Calculated properties

GGA-PBEsol run on RuCuAl₄ [P2₁/m, monoclinic], uniaxial [001] strain of -3% (remark: doubtful) finished: mean transverse normal strain = 1.171 %
GGA-PBEsol run on ordered Hg₀.₅Zn₀.₅Se [P3m1, trigonal], uniaxial [0001] strain of +2% finished: mean transverse normal strain = -0.634 %
GGA-PBEsol run on hcp nickel, uniaxial [1-100] strain of -1.6% finished: mean transverse normal strain = 0.480 %
GGA-PBEsol run on rhombohedral bismuth, uniaxial [1-100] strain of -1.5% finished: mean transverse normal strain = 0.553 %
DFT-LDA run on ordered Mg₀.₇₅Zn₀.₂₅O [P4/mmm, tetragonal], uniaxial [001] strain of -1.5% finished: mean transverse normal strain = 0.412 %
GGA-PBEsol run on Zn₆SeTe₅ [P3m1, trigonal], uniaxial [1-100] strain of +2% finished: mean transverse normal strain = -0.547 %
r²SCAN run on 2H-SiC [P63mc], -1.5% uniaxial strain along [0001] finished: mean transverse normal strain = 0.121 %
PBE+D3(BJ) run on ordered WS₀.₂₅Se₁.₇₅ [P3m1, trigonal], uniaxial [1-100] strain of +1.2% finished: mean transverse normal strain = -0.197 %
DFT-LDA run on w-boron nitride [P6₃mc, hexagonal], uniaxial [1-100] strain of +2% finished: mean transverse normal strain = -0.187 %
GGA-PBE run on ordered ZnS₀.₅Se₀.₅ [P-4m2, tetragonal], uniaxial [001] strain of +2.4% finished: mean transverse normal strain = -0.829 %
GGA-PBE run on MnFePt₂ [I-4m2, tetragonal], uniaxial [001] strain of -1% finished: mean transverse normal strain = 0.324 %
r²SCAN run on HfTa₂MoC₄ [R3m, rhombohedral], uniaxial [1-100] strain of +3% finished: mean transverse normal strain = -0.688 %
GGA-PBE run on Ga₃Al₂N₂As₃ [R3m, rhombohedral], uniaxial [0001] strain of -1.5% finished: mean transverse normal strain = 0.396 %
GGA-PBEsol run on GeScInSe₄ [I-4m2, tetragonal], uniaxial [001] strain of -3% finished: mean transverse normal strain = 0.498 %
GGA-PBE run on anatase titanium dioxide, uniaxial [110] strain of -0.5% finished: mean transverse normal strain = 0.212 %
GGA-PBEsol run on L11 CoPt, uniaxial [0001] strain of -4.5% finished: mean transverse normal strain = 1.274 %
GGA-PBE run on TmVO4 [I41/amd], -1% uniaxial strain along [110] finished: mean transverse normal strain = 0.392 %
GGA-PBE run on Ag₈Cu₇Al [P3m1, trigonal], uniaxial [11-20] strain of +1.5% finished: mean transverse normal strain = -0.566 %
GGA-PBEsol run on ordered Hf₀.₅Zr₀.₅C [P4/mmm, tetragonal], uniaxial [001] strain of -2.4% finished: mean transverse normal strain = 0.437 %
GGA-PBEsol run on ordered LiTa₀.₅Nb₀.₅O₃ [R3, rhombohedral], uniaxial [0001] strain of +2.4% finished: mean transverse normal strain = -0.652 %
GGA-PBE run on ordered Hf₀.₅Zr₀.₅O₂ [P-4m2, tetragonal], uniaxial [110] strain of -0.8% finished: mean transverse normal strain = 0.172 %
GGA-PBEsol run on CoFe [R-3m, rhombohedral], uniaxial [0001] strain of +0.75% finished: mean transverse normal strain = -0.243 %
GGA-PBE run on In₃NPAs [P3m1, trigonal], uniaxial [0001] strain of +0.75% finished: mean transverse normal strain = -0.202 %
GGA-PBEsol run on ordered CoGe₀.₂₅Si₀.₇₅ [R3, rhombohedral], uniaxial [0001] strain of +0.5% finished: mean transverse normal strain = -0.141 %
GGA-PBE run on AgIn₂ [R3m, rhombohedral], uniaxial [11-20] strain of +1.5% (remark: doubtful: the cells may differ in a second way, such as a distortion that only some of them made, so their differences needn't come from the stated change) finished: mean transverse normal strain = -0.336 %
GGA-PBEsol run on GeSi₂ [P-3m1, trigonal], uniaxial [1-100] strain of +2.4% finished: mean transverse normal strain = -0.480 %
GGA-PBEsol run on Al₅C₃N [P6₃/mmc, hexagonal], uniaxial [0001] strain of +1% finished: mean transverse normal strain = -0.164 %
GGA-PBEsol run on rutile vanadium dioxide, uniaxial [001] strain of -2% finished: mean transverse normal strain = 0.562 %
GGA-PBEsol run on CuAu-ordered In₀.₅Ga₀.₅Sb, uniaxial [110] strain of -1% finished: mean transverse normal strain = 0.354 %
GGA-PBE run on Fe₅Co₂PdNi₂ [P4/mmm, tetragonal], uniaxial [001] strain of +1.5% finished: mean transverse normal strain = -0.645 %
GGA-PBE run on Ru₃IrCo₃ [P3m1, trigonal], uniaxial [0001] strain of -1% finished: mean transverse normal strain = 0.239 %
GGA-PBE run on Ru₄Ge₃C [R3, rhombohedral], uniaxial [0001] strain of +0.5% finished: mean transverse normal strain = -0.111 %